Relaxed structures from a DFT study of CH3OH adsorbed on Si-terminated ZrSi2(021) (axes c < a < b)

They can include metastable forms and reference structures, such as a clean host or a free molecule. Learned potentials proposed many of the starting structures, and made any amorphous part.

A slab (CH4OSi36Zr18), relaxed in rev-vdW-DF2 with the first 30 atoms held:
60
Lattice="9.9472 0 0 -3.7619 9.2084 0 0 0 25" pbc="T T F"
Si 2.498 0.55 6
Si 4.559 3.619 6
Si 6.621 6.689 6
Si 7.399 1.712 6.352
Si -0.487 4.781 6.352
Si 1.575 7.851 6.352
Zr 9.669 0.187 7.045
Zr 1.783 3.256 7.045
Zr 3.845 6.326 7.045
Zr 4.782 1.242 7.301
Zr 6.844 4.311 7.301
Zr -1.041 7.381 7.301
Si -0.833 2.787 7.994
Si 1.229 5.856 7.994
Si 3.291 8.926 7.994
Si 2.007 0.879 8.345
Si 4.068 3.949 8.345
Si 6.13 7.018 8.345
Si 5.917 2.707 9.291
Si -1.969 5.777 9.291
Si 0.093 8.846 9.291
Si 8.756 0.8 9.642
Si 0.871 3.869 9.642
Si 2.932 6.939 9.642
Zr 3.141 2.345 10.335
Zr 5.202 5.414 10.335
Zr -2.683 8.484 10.335
Zr 6.14 0.33 10.591
Zr 8.202 3.4 10.591
Zr 0.316 6.469 10.591
Si 0.516 1.887 11.278
Si 2.573 4.948 11.276
Si 4.633 8.023 11.304
Si -2.487 6.127 11.648
Si 5.402 3.042 11.656
Si -0.413 9.196 11.656
Si 7.234 1.8 12.608
Si -0.662 4.901 12.585
Si 1.427 7.97 12.6
Si 2.27 2.931 13.024
Si 4.301 6.008 12.995
Si -3.573 9.092 12.998
Zr 4.568 1.383 13.649
Zr 6.616 4.471 13.601
Zr -1.271 7.533 13.607
Zr -0.389 2.505 13.86
Zr 1.66 5.556 13.856
Zr 3.752 8.623 14.043
Si 6.012 7.087 14.416
Si 1.804 0.998 14.542
Si 3.884 4.094 14.54
Si 7.001 2.054 14.927
Si -0.868 5.04 14.922
Si 1.144 8.086 14.924
O 4.052 8.6 16.396
H 7.368 0.188 16.752
H 4.493 6.664 16.895
C 3.933 7.501 17.329
H 2.879 7.21 17.45
H 4.375 7.792 18.292

A slab (CH4OSi36Zr18), relaxed in rev-vdW-DF2 with the first 30 atoms held:
60
Lattice="9.9472 0 0 -3.7619 9.2084 0 0 0 25" pbc="T T F"
Si 2.498 0.55 6
Si 4.559 3.619 6
Si 6.621 6.689 6
Si 7.399 1.712 6.352
Si -0.487 4.781 6.352
Si 1.575 7.851 6.352
Zr 9.669 0.187 7.045
Zr 1.783 3.256 7.045
Zr 3.845 6.326 7.045
Zr 4.782 1.242 7.301
Zr 6.844 4.311 7.301
Zr -1.041 7.381 7.301
Si -0.833 2.787 7.994
Si 1.229 5.856 7.994
Si 3.291 8.926 7.994
Si 2.007 0.879 8.345
Si 4.068 3.949 8.345
Si 6.13 7.018 8.345
Si 5.917 2.707 9.291
Si -1.969 5.777 9.291
Si 0.093 8.846 9.291
Si 8.756 0.8 9.642
Si 0.871 3.869 9.642
Si 2.932 6.939 9.642
Zr 3.141 2.345 10.335
Zr 5.202 5.414 10.335
Zr -2.683 8.484 10.335
Zr 6.14 0.33 10.591
Zr 8.202 3.4 10.591
Zr 0.316 6.469 10.591
Si 0.512 1.879 11.28
Si 2.57 4.955 11.31
Si 4.64 8.023 11.278
Si 5.402 3.053 11.645
Si -2.475 6.127 11.655
Si -0.422 9.182 11.655
Si 7.228 1.827 12.583
Si -0.636 4.9 12.603
Si 1.411 7.941 12.599
Si 2.255 2.944 13.013
Si 4.312 6.009 13.006
Si -3.556 9.07 13.017
Zr 4.562 1.393 13.601
Zr 6.621 4.459 13.6
Zr -1.254 7.525 13.646
Zr -0.4 2.485 13.863
Zr 3.734 8.638 13.861
Zr 1.673 5.554 14.058
Si 3.978 4.02 14.449
Si 1.819 1.012 14.542
Si 5.933 7.139 14.542
Si 7.016 1.967 14.918
Si -0.931 5.017 14.925
Si 1.192 8.169 14.92
O 1.977 5.296 16.367
H 2.889 4.943 16.475
H 0.391 6.004 17.456
C 1.479 5.921 17.567
H 1.915 6.925 17.687
H 1.717 5.289 18.433

A slab (CH4OSi36Zr18), relaxed in rev-vdW-DF2 with the first 30 atoms held:
60
Lattice="9.9472 0 0 -3.7619 9.2084 0 0 0 25" pbc="T T F"
Si 2.498 0.55 6
Si 4.559 3.619 6
Si 6.621 6.689 6
Si 7.399 1.712 6.352
Si -0.487 4.781 6.352
Si 1.575 7.851 6.352
Zr 9.669 0.187 7.045
Zr 1.783 3.256 7.045
Zr 3.845 6.326 7.045
Zr 4.782 1.242 7.301
Zr 6.844 4.311 7.301
Zr -1.041 7.381 7.301
Si -0.833 2.787 7.994
Si 1.229 5.856 7.994
Si 3.291 8.926 7.994
Si 2.007 0.879 8.345
Si 4.068 3.949 8.345
Si 6.13 7.018 8.345
Si 5.917 2.707 9.291
Si -1.969 5.777 9.291
Si 0.093 8.846 9.291
Si 8.756 0.8 9.642
Si 0.871 3.869 9.642
Si 2.932 6.939 9.642
Zr 3.141 2.345 10.335
Zr 5.202 5.414 10.335
Zr -2.683 8.484 10.335
Zr 6.14 0.33 10.591
Zr 8.202 3.4 10.591
Zr 0.316 6.469 10.591
Si 0.511 1.878 11.276
Si 2.572 4.956 11.303
Si 4.64 8.025 11.277
Si 5.397 3.055 11.65
Si -2.473 6.126 11.658
Si -0.422 9.182 11.658
Si 7.223 1.829 12.586
Si -0.633 4.897 12.598
Si 1.41 7.944 12.6
Si 2.241 2.94 12.992
Si 4.315 6.022 13.002
Si -3.554 9.069 13.028
Zr 4.556 1.394 13.61
Zr 6.616 4.461 13.606
Zr -1.251 7.52 13.654
Zr -0.402 2.487 13.859
Zr 3.733 8.64 13.857
Zr 1.681 5.556 14.033
Si 3.952 4.019 14.416
Si 1.825 1.034 14.545
Si 5.928 7.137 14.544
Si 7.018 1.967 14.924
Si -0.927 5.017 14.923
Si 1.192 8.155 14.927
O 1.774 5.311 16.435
H 1.53 4.38 16.604
H 3.765 5.11 17.089
H 3.052 6.754 17.127
C 2.858 5.692 17.317
H 2.547 5.545 18.36

A slab (CH4OSi36Zr18), relaxed in rev-vdW-DF2 with the first 30 atoms held:
60
Lattice="9.9472 0 0 -3.7619 9.2084 0 0 0 25" pbc="T T F"
Si 2.498 0.55 6
Si 4.559 3.619 6
Si 6.621 6.689 6
Si 7.399 1.712 6.352
Si -0.487 4.781 6.352
Si 1.575 7.851 6.352
Zr 9.669 0.187 7.045
Zr 1.783 3.256 7.045
Zr 3.845 6.326 7.045
Zr 4.782 1.242 7.301
Zr 6.844 4.311 7.301
Zr -1.041 7.381 7.301
Si -0.833 2.787 7.994
Si 1.229 5.856 7.994
Si 3.291 8.926 7.994
Si 2.007 0.879 8.345
Si 4.068 3.949 8.345
Si 6.13 7.018 8.345
Si 5.917 2.707 9.291
Si -1.969 5.777 9.291
Si 0.093 8.846 9.291
Si 8.756 0.8 9.642
Si 0.871 3.869 9.642
Si 2.932 6.939 9.642
Zr 3.141 2.345 10.335
Zr 5.202 5.414 10.335
Zr -2.683 8.484 10.335
Zr 6.14 0.33 10.591
Zr 8.202 3.4 10.591
Zr 0.316 6.469 10.591
Si 0.513 1.889 11.262
Si 2.587 4.959 11.276
Si 4.636 8.015 11.271
Si 5.398 3.084 11.69
Si 7.432 6.113 11.693
Si -0.429 9.198 11.655
Si 7.215 1.841 12.59
Si -0.676 4.903 12.598
Si 1.392 7.972 12.589
Si 2.219 2.933 12.941
Si -3.566 9.11 12.954
Si 4.35 5.985 13.065
Zr 4.543 1.397 13.641
Zr -1.266 7.54 13.637
Zr 6.636 4.445 13.8
Zr 1.676 5.564 13.848
Zr 3.723 8.625 13.831
Zr -0.403 2.498 13.874
Si 1.817 1.024 14.509
Si 3.773 3.974 14.522
Si 5.987 7.283 14.493
Si 7.034 1.894 14.923
Si -0.8 5.054 14.935
Si 1.201 8.101 14.928
O 6.087 4.78 16.152
H 6.051 5.763 16.26
H 6.165 3.129 17.371
C 6.518 4.168 17.385
H 7.617 4.185 17.461
H 6.064 4.699 18.232

A slab (CH4OSi36Zr18), relaxed in rev-vdW-DF2 with the first 30 atoms held:
60
Lattice="9.9472 0 0 -3.7619 9.2084 0 0 0 25" pbc="T T F"
Si 2.498 0.55 6
Si 4.559 3.619 6
Si 6.621 6.689 6
Si 7.399 1.712 6.352
Si -0.487 4.781 6.352
Si 1.575 7.851 6.352
Zr 9.669 0.187 7.045
Zr 1.783 3.256 7.045
Zr 3.845 6.326 7.045
Zr 4.782 1.242 7.301
Zr 6.844 4.311 7.301
Zr -1.041 7.381 7.301
Si -0.833 2.787 7.994
Si 1.229 5.856 7.994
Si 3.291 8.926 7.994
Si 2.007 0.879 8.345
Si 4.068 3.949 8.345
Si 6.13 7.018 8.345
Si 5.917 2.707 9.291
Si -1.969 5.777 9.291
Si 0.093 8.846 9.291
Si 8.756 0.8 9.642
Si 0.871 3.869 9.642
Si 2.932 6.939 9.642
Zr 3.141 2.345 10.335
Zr 5.202 5.414 10.335
Zr -2.683 8.484 10.335
Zr 6.14 0.33 10.591
Zr 8.202 3.4 10.591
Zr 0.316 6.469 10.591
Si 0.517 1.869 11.288
Si 2.57 4.952 11.279
Si 4.624 8.013 11.275
Si -0.409 9.187 11.648
Si 5.398 3.056 11.663
Si -2.496 6.119 11.657
Si 7.226 1.826 12.582
Si -0.663 4.898 12.579
Si 1.404 7.973 12.599
Si 2.259 3.034 12.957
Si 4.332 6.002 13.043
Si -3.592 9.048 12.993
Zr 6.617 4.458 13.644
Zr -1.26 7.509 13.607
Zr 4.546 1.411 13.652
Zr -0.401 2.505 13.805
Zr 1.662 5.577 13.867
Zr 3.728 8.635 13.854
Si 1.841 0.968 14.415
Si 5.963 7.146 14.545
Si 3.85 4.053 14.551
Si 7.038 1.974 14.917
Si -0.87 5.023 14.916
Si 1.19 8.116 14.941
H -3.016 8.742 16.14
O 1.389 0.288 16.305
H -0.164 1.551 16.977
C 0.84 1.221 17.282
H 1.526 2.075 17.314
H 0.804 0.719 18.257
